We ran HSE06 on r²SCAN geometries on P42/mnm SnO2 with [Br_O] = 1.7×10²¹ cm⁻³ (3.12% of O sites) (periodic array of neutral dopants, at the undoped r2SCAN lattice, site symmetry m, no spin-orbit coupling) (remark: this method missed its lab check; another form is close in energy, and other methods may prefer it) and found that its E_F − E_V is 4.270 eV, its doping-induced increase in optical bandgap is 1.679 eV, its electron effective mass from the plasma frequency is 0.435 m0 and its bare plasma frequency ω_p is 2.34 eV. When the reaction Ru(Me-amd)* → Ru* + Me-amd* on Ru/Si-terminated CsCl-type RuSi(110) (Me-amd: N,N'-dimethylacetamidinate) is calculated with harmonic transition-state theory on rev-vdW-DF2 (remark: this method missed its lab check on barriers), the log10 of the forward rate coefficient in s⁻¹ at 200 °C is 3.7, the log10 of the forward rate coefficient in s⁻¹ at 300 °C is 5.0, the log10 of the forward rate coefficient in s⁻¹ at 400 °C is 5.9 and the log10 of the site-normalized backward rate constant in s⁻¹ at unit coverages, 300 °C is 8.6. When the gas-phase reaction Sb(SiMe3)3 + HF → Sb(SiMe3)2F + SiHMe3 is calculated with CCSD(T)//PBE0-D3(BJ) (remark: not checked against measurements), the ΔrH(298 K) is 37.0 kJ mol⁻¹. When (La, Al) co-substituted perovskite SrTiO3 (1 La on Sr sites and 1 Al on Ti sites per 4 formula units) (lowest-energy arrangement identified, (001) epitaxial film, biaxial misfit strain -1%, P2, a_pc ≤ b_pc) is calculated with PBEsol (remark: the same calculation in r2SCAN+rVV10 missed its lab check; for one orientation of the dopants; r2SCAN+rVV10 missed a lab check of how strain shifts anatase's soft mode; omits the quantum motion that keeps real SrTiO3 non-polar), the wavenumber of the soft transverse optical phonon polarised along a is 92 cm-1, the frequency of the soft mode polarized along b is 42 cm-1, the soft phonon frequency for polarization along c is 144 cm-1, the soft-mode fraction of the ionic dielectric tensor component ε_ion,aa is 0.13, the proportion of the ionic dielectric response along b arising from the soft phonon is 0.31 and the Δε_soft/ε_ion along c is 0.41. When the reaction Si2H6* + Cl* → SiH3SiH2* + HCl* on Si-terminated ZrSi2(021) (axes c < a < b) is calculated with harmonic transition-state theory on r²SCAN+rVV10//rev-vdW-DF2 (remark: the same calculation in rev-vdW-DF2 missed its lab check on barriers), the log10 of the site-normalized backward rate constant in s⁻¹ at unit coverages, 300 °C is 5.6. When CuNiSb2 in P-3m1, no. 164 ((0001)-oriented single crystal, current direction [11-20], completely diffuse boundary scattering at the surfaces) is calculated with r²SCAN + a Boltzmann size-effect model (remark: not checked against measurements; its bulk resistivity comes from a calculation that missed its lab check), the 295 K resistivity of a square nanowire, 5 nm × 5 nm cross-section is 28.0 micro-ohm cm, the 295 K resistivity of a square nanowire, 10 nm × 10 nm cross-section is 17.9 micro-ohm cm and the 295 K resistivity of a square nanowire, 20 nm × 20 nm cross-section is 12.8 micro-ohm cm. When the reaction Si-H* + MoO2Br2 → Si-(MoO2Br2·H)* on Si(100)-(2×1):H with one H per dimer atom (1.18 nm² supercell) is calculated with r²SCAN+rVV10 (remark: not checked against measurements), the ΔE, separated reactants → adsorbed products is -0.67 eV. We ran HSE06 on r²SCAN+rVV10 geometries on tetragonal (P42/nmc) ZrO2 doped with 6.25 at.% Ti (cation basis) (ε_xx = ε_yy = +3% referred to the polar phase's (111) plane, this phase's own lowest-energy orientation, one SQS realization, Zr30Ti2O64) (remark: not checked against measurements; the tetragonal cell is distorted, and is tetragonal only on average) and found that its calculated band-gap energy (counting any defect levels) is 5.13 eV.